Simulation summary

At the rev-vdW-DF2//r2SCAN+rVV10 level, the reaction [C4H9S]* + AlH3(NMe3) → H* + [C4H9S]AlH2(NMe3) (AlH3(NMe3) = trihydrido(trimethylamine)aluminium) at a full inhibitor layer of butanethiol (bound by BuSH → C4H9S* + ½ H2; 5.6 per nm²) on bare TiN(100) surface (cell footprint 1.78 nm²) (remark: not checked against measurements; a higher saddle may lie on the way; from a constrained structure, not a true saddle; the reference layer relaxed to a lower form; the top is only an upper limit; the top may be a constrained point on the way into the layer) shows a saddle-point energy relative to the isolated reactants of 1.82 eV.

According to rev-vdW-DF2//r2SCAN+rVV10, the reaction HfCl4 → HfCl3* + Cl* at a full inhibitor layer of (dimethylamino)trimethylsilane (bound by SiMe3(NMe2) → SiC3H9* + C2H6N*; 1.1 per nm²), less one molecule per cell, on Mo(110), with half a layer of O in threefold hollows (2×1) (1.82 nm² cell) (remark: not checked against measurements; from a constrained structure, not a true saddle) has a saddle-point energy relative to the isolated reactants of -2.36 eV.

At the r2SCAN+rVV10 level, the reaction HfCl4 → HfCl3* + Cl* at a full inhibitor layer of 1,3-diisopropylimidazol-2-ylidene (bound by IiPr → IiPr*; 1.3 per nm²) on clean (111) surface of copper (cell footprint 1.48 nm²) (remark: not checked against measurements; the top may be a constrained point on the way into the layer) shows a saddle-point energy relative to the isolated reactants of -0.29 eV and a transition-state energy difference between the inhibited and uninhibited surfaces (inhibited − uninhibited, each at its best site) of 0.82 eV.

According to ωB97M-V//r2SCAN+rVV10, the reaction Ru(EtCp)* + H2 → RuH* + EtCpH on O-Ru(EtCp)*-modified a-SiO2 (4.1 OH per square nanometre), the chemisorbed product of O-H* + Ru(EtCp)(NC4H4) → O-Ru(EtCp)* + pyrrole (cell footprint 1.45 nm²) (remark: not checked against measurements; from a constrained structure, not a true saddle; one patch of a glass that a learned potential made; the precursor's own reaction is doubtful; the reference surface relaxed to a lower form; the slab has a lower form) has a saddle-point energy relative to the isolated reactants of 0.85 eV.

At the rev-vdW-DF2//r2SCAN+rVV10 level, the reaction HfCl4 → HfCl3* + Cl* at a full inhibitor layer of aniline (bound by aniline → C6H6N* + ½ H2; 3.5 per nm²) on O-precovered W(110) (θ = 0.5 ML, threefold hollows, 2×1 structure) (cell footprint 1.70 nm²) (remark: not checked against measurements; the top may be a constrained point on the way into the layer) shows a saddle-point energy relative to the isolated reactants of 1.24 eV and an activation energy from the adsorbed state of 1.57 eV.

According to ωB97M-V//r2SCAN+rVV10, the reaction Hf(NO3)4 → Hf(NO3)3* + NO3* at a full inhibitor layer of (dimethylamino)trimethylsilane (bound by SiMe3(NMe2) + H* → SiC3H9* + C2H7N; 2.5 per nm²), less one molecule per cell, on amorphous HfO2 with 6.7 OH/nm² (cell footprint 1.19 nm²) (remark: not checked against measurements; one patch of a glass that a learned potential made) has a saddle-point energy relative to the isolated reactants of -1.94 eV, an activation energy from the adsorbed state of 0.49 eV, a transition-state energy difference between the inhibited and uninhibited surfaces (inhibited − uninhibited, each at its best site) of 0.44 eV and an energy change of reaction from isolated reactants to adsorbed products of -2.42 eV.

At the rev-vdW-DF2//r2SCAN+rVV10 level, the reaction Hf(NMe2)4 → C8H23HfN4* + H* (by C-H scission, on the surface's metal atoms; Hf(NMe2)4 = tetrakis(dimethylamido)hafnium) at a full inhibitor layer of (dimethylamino)trimethylsilane (bound by SiMe3(NMe2) → SiC3H9* + C2H6N*; 1.1 per nm²), less one molecule per cell, on (0001)-oriented Ru with a (2×2) superstructure of hcp-bound O (one O per four surface Ru atoms) (cell footprint 1.76 nm²) (remark: not checked against measurements) shows a saddle-point energy relative to the isolated reactants of -1.66 eV, an activation energy from the adsorbed state of 0.71 eV, a transition-state energy difference between the inhibited and uninhibited surfaces (inhibited − uninhibited, each at its best site) of 0.26 eV and an energy change of reaction from isolated reactants to adsorbed products of -2.47 eV.

According to r2SCAN+rVV10, the reaction MoO2Cl2 → MoO2Cl* + Cl* at a full inhibitor layer of (dimethylamino)trimethylsilane (bound by SiMe3(NMe2) + H* → SiC3H9* + C2H7N; 2.8 per nm²) on hydroxylated wurtzite ZnO(0001), with 5.6 bridging OH per nm² (1.44 nm² cell) (remark: not checked against measurements; the polar slab has an unscreened field; the top may be a constrained point on the way into the layer) has a saddle-point energy relative to the isolated reactants of 0.20 eV and a transition-state energy difference between the inhibited and uninhibited surfaces (inhibited − uninhibited, each at its best site) of 3.62 eV.

At the r2SCAN+rVV10 level, the reaction Hf(NMe2)4 → C8H23HfN4* + H* (by C-H scission; Hf(NMe2)4 = tetrakis(dimethylamido)hafnium) at a full inhibitor layer of butanethiol (bound by BuSH + OH* → C4H9S* + H2O; 3.8 per nm²) on model ruthenium native oxide, disordered RuO2 on Ru(0001), OH density 3.8 per nm² (cell footprint 1.57 nm²) (remark: not checked against measurements; an unconfirmed saddle; its electronic state is in doubt; one patch of a glass that a learned potential made) shows a saddle-point energy relative to the isolated reactants of 0.29 eV, an activation energy from the adsorbed state of 1.43 eV and a transition-state energy difference between the inhibited and uninhibited surfaces (inhibited − uninhibited, each at its best site) of 2.59 eV.

According to rev-vdW-DF2//r2SCAN+rVV10, the reaction [C6H6N]* + Ru(tmm)(CO)3 → [C6H6N]Ru(tmm)(CO)2* + CO (Ru(tmm)(CO)3 = tricarbonyl(trimethylenemethane)ruthenium) at a full inhibitor layer of aniline (bound by aniline + OH* → C6H6N* + H2O; 2.7 per nm²), less one molecule per cell, on amorphous MoO3 with 4.1 OH per nm² (a model of molybdenum's native oxide) (1.46 nm² cell) (remark: not checked against measurements; a structure isn't fully relaxed; from a constrained structure, not a true saddle; one patch of a glass that a learned potential made) has a saddle-point energy relative to the isolated reactants of 1.60 eV and an activation energy from the adsorbed state of 2.46 eV.

At the rev-vdW-DF2//r2SCAN+rVV10 level, the reaction Ru(acac)2(CO)2 → Ru(acac)2(CO)* + CO* (Ru(acac)2(CO)2 = bis(acetylacetonato)dicarbonylruthenium) on clean (0001) surface of cobalt (cell footprint 1.47 nm²) (remark: r2SCAN+rVV10 missed its lab check on barriers) shows a saddle-point energy relative to the isolated reactants of -1.10 eV.

According to r2SCAN+rVV10, the reaction Ru(EtCp)(NC4H4) → Ru(EtCp)* + NC4H4* (Ru(EtCp)(NC4H4) = (ethylcyclopentadienyl)(pyrrolyl)ruthenium) on clean (111) surface of platinum (cell footprint 1.07 nm²) (remark: this method missed its lab check on barriers; its electronic state is in doubt) has a saddle-point energy relative to the isolated reactants of -1.68 eV.

According to rev-vdW-DF2//r2SCAN+rVV10, the reaction [C6H6N]* + MoO2Cl2 → Cl* + [C6H6N]MoO2Cl at a full inhibitor layer of aniline (bound by aniline + OH* → C6H6N* + H2O; 3.3 per nm²) on (0001)-oriented hexagonal La2O3 with a hydroxyl-terminated surface carrying 10.0 OH sites per nm² (cell footprint 1.20 nm²) (remark: not checked against measurements; from a constrained structure, not a true saddle; the constraint may raise the top; the slab has a lower form; the surface has many forms, and lower ones may exist) has a saddle-point energy relative to the isolated reactants of -0.14 eV and an activation energy from the adsorbed state of 0.50 eV.

According to r2SCAN+rVV10, the reaction O-H* + MoO2(acac)2 → O-MoO2(acac)* + Hacac (MoO2(acac)2 = bis(acetylacetonato)dioxomolybdenum) at a full inhibitor layer of aniline (bound by aniline + OH* → C6H6N* + H2O; 4.5 per nm²), less one molecule per cell, on amorphous Al2O3 with 7.2 OH per nm² (1.11 nm² cell) (remark: not checked against measurements; a higher saddle may lie on the way; one patch of a glass that a learned potential made; the slab has a lower form; the top may be a constrained point on the way into the layer) has a saddle-point energy relative to the isolated reactants of 2.69 eV.